Task: estimate the MACE-MPA-0+D3(BJ) (machine-learned potential) result for Mg2SeS in No. 123.
Answer: energy of mixing ΔE_mix (reference states: MgSe and MgS, both in space group Fm-3m) 25.97 meV per atom